First-principles data

Crystal & Symmetry & System & Theory & Remark & Plasma energy ħω_p from σ1(ω) below 0.5 eV in dynamical mean-field theory [eV] \\
\hline
Li1 N4 Ti4 & I4/m, No. 87 & - & r2SCAN+DMFT at 600 K with no U on the anions, paramagnetic, from the conductivity under 0.5 eV & - & 4.58 \\
Li1 O2 Ti1 & I4_1/amd, No. 141 & - & r2SCAN+DMFT at 600 K with no U on the anions, paramagnetic, from the conductivity under 0.5 eV & - & 3.82 \\
Co4 Fe5 & I4/mmm, No. 139 & double counting: fixed, kelvin: 600, wavelength: 250 & r2SCAN+DMFT at 600 K with a fixed double counting, paramagnetic, from the conductivity under 0.5 eV & - & 5.49 \\
O4 Ti2 V1 & Fdd2, No. 43 & u: 8.0, double counting: following, kelvin: 600, wavelength: 365 & r2SCAN+DMFT at 600 K with U = 8 eV and with a U on the anions, paramagnetic, from the conductivity under 0.5 eV & as a metal, which may be false & 1.79 \\
Hf1 N3 Ti2 & P-3m1, No. 164 & double counting: following, bands: r2scan, kelvin: 600, wavelength: 5000 & r2SCAN+DMFT at 600 K with no U on the anions, paramagnetic, from the conductivity under 0.5 eV & - & 7.11 \\
L21 Ni2MnIn & - & double counting: fixed, bands: r2scan, kelvin: 600, wavelength: 5000 & r2SCAN+DMFT at 600 K with a fixed double counting, paramagnetic, from the conductivity under 0.5 eV & - & 4.36 \\
Ir2 O6 Pb1 & P-31m, No. 162 & - & r2SCAN+DMFT at 600 K with no U on the anions, paramagnetic, from the conductivity under 0.5 eV & - & 3.02 \\
Sm2Cr2Fe15 & R-3m & - & r2SCAN+DMFT at 600 K with a fixed double counting, paramagnetic, from the conductivity under 0.5 eV & - & 4.75 \\